- clean W(110), reaction MoCl5 → MoCl5* (between the inhibitors) at a full inhibitor layer of FC6H4NH2 (bound by FC6H4NH2 → C6H5NF* + ½ H2; 2.7 per nm²), 1.48 nm² cell, gas at 10 Pa: transition-state theory on rev-vdW-DF2//r2SCAN+rVV10 (remark: not checked against measurements; each molecule is taken to wait as the bound ion; from a constrained structure, not a true saddle; the adsorbed precursor is ionized, so this holds only at about one per cell; the inhibitors move aside, over an unknown barrier; the top may be a constrained point on the way into the layer; with estimated vibrations) k_B T² d ln k/dT for the reaction from the adsorbed state at 400 °C 1.77 eV, log10 of the surface reaction rate constant relative to the adsorbed state, k in s⁻¹, T = 400 °C -1.5
- bare Ru(0001), (cyclopentadienyl)tris(dimethylamido)hafnium adsorbed on a full inhibitor layer of (dimethylamino)trimethylsilane (bound by SiMe3(NMe2) → SiC5H14N* + ½ H2; 1.9 per nm²), 1.57 nm² cell: transition-state theory on rev-vdW-DF2//r2SCAN+rVV10 (remark: not checked against measurements; with estimated vibrations) log10 of the rate constant for non-dissociative desorption in s⁻¹ at 150 °C 12.7
- a-HfO2 with an OH site density of 6.7 sites/nm², reaction MoO2Cl2 → MoO2Cl* + Cl* at a full inhibitor layer of acetylacetone (enol) (bound by Hacac + OH* → C5H7O2* + H2O; 3.3 per nm²), less one molecule per cell,, 1.19 nm² cell: optB88-vdW//r2SCAN+rVV10 (remark: not checked against measurements; one patch of a glass that a learned potential made; the inhibitors move aside, over an unknown barrier; the top may be a constrained point on the way into the layer; the top of the way in, as none of the reaction's own was located) saddle-point energy relative to the isolated reactants -0.31 eV, ΔE‡ shift of the TS level by the inhibitor (inhibited − uninhibited, best site on each) 1.20 eV
- TiN (100), bare, reaction C5H9O2* → C4H9* + CO2 at a full inhibitor layer of pivalic acid (bound by tBuCOOH → C5H9O2* + ½ H2; 3.9 per nm²), 1.78 nm² cell: transition-state theory on rev-vdW-DF2//r2SCAN+rVV10 (remark: r2SCAN+rVV10 missed its lab check on layers' densities and losses; from a constrained structure, not a true saddle; its electronic state is in doubt; the path was followed in a higher electronic state; the saddle may be that of another motion; with estimated vibrations) k_B T² d ln k_fwd/dT at 250 °C 3.13 eV, log10 of the first-order rate constant of the forward reaction in s⁻¹ at 250 °C -16.8, log10 of the reverse rate constant in s⁻¹ at 250 °C 5.7
- clean Cu(111), reaction Ta(NtBu)(NMe2)3 → Ta(NtBu)(NMe2)2* + NMe2* (Ta(NtBu)(NMe2)3 = (tert-butylimido)tris(dimethylamido)tantalum) at a full inhibitor layer of butanethiol (bound by BuSH → C4H9S* + ½ H2; 6.1 per nm²), 1.48 nm² cell: optB88-vdW//r2SCAN+rVV10 (remark: not checked against measurements; a product has no bond to the surface, and might desorb; a surface atom is drawn up, over an unknown barrier; includes a rearrangement of the surface) adsorbed-product state energy with respect to the isolated reactants 0.68 eV
- a-SiO2 with an OH site density of 4.1 sites/nm², dicobalt hexacarbonyl tert-butylacetylene adsorbed on a full inhibitor layer of (dimethylamino)trimethylsilane (bound by SiMe3(NMe2) + H* → SiC3H9* + C2H7N; 2.8 per nm²), less one molecule per cell,, 1.45 nm² cell: transition-state theory on optB88-vdW//r2SCAN+rVV10 (remark: not checked against measurements; one patch of a glass that a learned potential made; the slab has a lower form; with estimated vibrations) k_B T² d ln k_des/dT for molecular desorption at 250 °C 1.07 eV, log10 of the rate constant for non-dissociative desorption in s⁻¹ at 150 °C 6.1, log10 of the rate constant for non-dissociative desorption in s⁻¹ at 250 °C 8.6, log10 of the rate constant for non-dissociative desorption in s⁻¹ at 350 °C 10.2